Calculated properties

According to PBE+D3(BJ), BiSb3STe2Se3 (Cm) (remark: doubtful: the cell and its end members may not have kept one structure) has an energy relative to the composition-weighted average of BiSb3STe5 and BiSb3SSe5 in their Cm forms of 20.34 meV atom⁻¹.